Simulation summary

trigonal YGe2SbTe5 (space group P3m1), P3m1 chemical order, 10% hetero-pairs; rVV10; density of states within about 0.4 eV of the Fermi level 0.511 states/eV per atom; energy relative to the P3m1 order with 20% unlike pairs 59.65 meV/atom
FeCoSi4 (space group R-3m); r²SCAN; density of states within about 0.4 eV of the Fermi level 0.532 states/eV per atom
cubic NiAsSe (space group P213), at a pressure of 8 GPa; DFT-LDA; density of states within about 0.4 eV of the Fermi level 0.465 states/eV per atom
trigonal ordered CdSe0.5Te0.5 (space group P-3m1); r²SCAN+rVV10; density of states within about 0.4 eV of the Fermi level 0.192 states/eV per atom
rhombohedral Hf8C5 (space group R-3m), under biaxial strain of -1% in the (0001) plane; DFT-LDA; density of states within about 0.4 eV of the Fermi level 0.424 states/eV per atom
MnPdGe (space group P-62m), no spin; GGA-PBE; density of states within about 0.4 eV of the Fermi level 1.613 states/eV per atom; energy relative to the ferromagnetic start 1169 meV per Mn atom
tetragonal MnRu3 (space group P4/mmm), at the lattice parameters of MnNi3; GGA-PBE; density of states within about 0.4 eV of the Fermi level 0.975 states/eV per atom; largest spin moment on one atom 1.104 μB
cubic Ru2Hg2O7 (space group Fd-3m); GGA-PBE; density of states within about 0.4 eV of the Fermi level 0.680 states/eV per atom
tetragonal Hf5TiN6 (space group P4/mmm), uniaxial [100] strain of +2%, laterally clamped; AM05; density of states within about 0.4 eV of the Fermi level 0.336 states/eV per atom; energy relative to the unstrained cell 6.660 meV/atom; uniaxial stress, positive in tension 9.264 GPa
hexagonal TaMo3Se8 (space group P-6m2), under biaxial strain of +1.6% in the (0001) plane; DFT-LDA (remark: doubtful); density of states within about 0.4 eV of the Fermi level 0.199 states/eV per atom
alpha-titanium aluminum carbide 312, under biaxial strain of +1% in the (0001) plane; GGA-PBEsol; density of states within about 0.4 eV of the Fermi level 0.320 states/eV per atom; energy relative to the unstrained cell 3.128 meV/atom; mean in-plane stress, positive in tension 4.015 GPa
hexagonal Mn5Si3 (space group P63/mcm), under biaxial strain of -1.5% in the (0001) plane; GGA-PBE; density of states within about 0.4 eV of the Fermi level 1.225 states/eV per atom; energy relative to the unstrained cell 8.507 meV/atom; mean in-plane stress, positive in tension -7.651 GPa
monoclinic CrMoN2 (space group Cm); GGA-PBE (remark: doubtful: the cells may differ in a second way, such as a distortion that only some of them made, so their differences needn't come from the stated change); density of states within about 0.4 eV of the Fermi level 0.534 states/eV per atom
monoclinic NbTiRu2O8 (space group P2/m); GGA-PBEsol; density of states within about 0.4 eV of the Fermi level 0.652 states/eV per atom
rhombohedral ordered Si3.5Ge0.5C3 (space group R3m), at a pressure of 4 GPa; rSCAN; density of states within about 0.4 eV of the Fermi level 0.115 states/eV per atom
ZrNbN2 (space group Imma); GGA-PBE; density of states within about 0.4 eV of the Fermi level 0.408 states/eV per atom
trigonal Ga3B3N5As (space group P3m1), under biaxial strain of +1.5% in the (0001) plane; rev-vdW-DF2; density of states within about 0.4 eV of the Fermi level 0.124 states/eV per atom; energy relative to the unstrained cell 5.695 meV/atom; mean in-plane stress, positive in tension 6.104 GPa
hexagonal Hf3AlC2 (space group P63/mmc), at the lattice parameters of Ti3AlC2; GGA-PBEsol; density of states within about 0.4 eV of the Fermi level 0.300 states/eV per atom; shear modulus (Hill average) 179.8 GPa; Young's modulus (Hill average) 455.7 GPa; elastic constant C11 562.4 GPa; elastic constant C12 213.1 GPa; elastic constant C13 217.1 GPa
orthorhombic Ta2ZrTiO8 (space group Pmm2); GGA-PBEsol (remark: doubtful); density of states within about 0.4 eV of the Fermi level 0.483 states/eV per atom; spin polarisation near the Fermi level 75.59 %
Hf3Ti4N7 (space group R-3m), +1.6% biaxial strain in the (0001) plane; GGA-PBE; density of states within about 0.4 eV of the Fermi level 0.394 states/eV per atom; energy relative to the unstrained cell 7.586 meV/atom; mean in-plane stress, positive in tension 7.332 GPa
orthorhombic TiMo3S4Se4 (space group Pmm2), under biaxial strain of +1% in the (010) plane; GFN1-xTB (tight binding) (remark: doubtful: it relaxed to a cell whose proportions differ from the given one's by over 8%); density of states within about 0.4 eV of the Fermi level 0.388 states/eV per atom; energy relative to the unstrained cell -7.813 meV/atom; mean in-plane stress, positive in tension 1.480 GPa
TiRuCN (space group Cm); GGA-PBEsol; density of states within about 0.4 eV of the Fermi level 0.359 states/eV per atom
cubic Nb4AlTe8 (space group F-43m); GGA-PBEsol (remark: doubtful); density of states within about 0.4 eV of the Fermi level 0.539 states/eV per atom
monoclinic ordered PdSe1.5S0.5 (space group P21), under biaxial strain of +2% in the (001) plane; rev-vdW-DF2; density of states within about 0.4 eV of the Fermi level 0.345 states/eV per atom; energy relative to the unstrained cell 5.942 meV/atom; mean in-plane stress, positive in tension 2.041 GPa